Computed values

HSE06 predicts that MnCu2SiSe4 (Fmm2) has a magnetic moment of 0.00 μ_B/atom.
HSE06 predicts that RuMnScSi2 (I-4m2) has a magnetic moment of 0.60 μ_B/atom.
PBEsol+SOC predicts that NiCu2Mo (P4/mmm) (constrained to the MoRu2Ni lattice) has a magnetic moment of 0.67 μ_B/atom.
HSE06 gives NiMn (P4/mmm) (constrained to the MnCu lattice) (remark: doubtful: the cells may be in different spin or electronic states, so their differences needn't come from the stated change) a magnetic moment of 0.06 μ_B/atom.
TM gives vanadium disulfide (R-3m) ((0001) biaxial strain, ε = +0.8%) a magnetic moment of 0.20 μ_B/atom.
r2SCAN gives SnCoAg2 (P63/mmc) (remark: doubtful) a magnetic moment of 0.37 μ_B/atom.
AM05 predicts that IrBa (R-3m) (under an applied pressure of 8 GPa) (remark: doubtful) has a magnetic moment of 0.00 μ_B/atom.
PBEsol+SOC gives Ni4Pt (I4/m) a magnetic moment of 0.56 μ_B/atom.
r2SCAN predicts that Ni2PtFe3 (Cmmm) has a magnetic moment of 1.76 μ_B/atom.
r2SCAN gives VMnIrPt (Pmmm) (remark: doubtful) a magnetic moment of 0.55 μ_B/atom.
rev-vdW-DF2+U gives copper metavanadate (P-1) (uniaxial strain ∥ [001]: +1%, transverse dimensions constant) a magnetic moment of 0.11 μ_B/atom.
PBEsol predicts that GaPt2Mn (P4/mmm) (remark: not the ground state) has a magnetic moment of 1.03 μ_B/atom.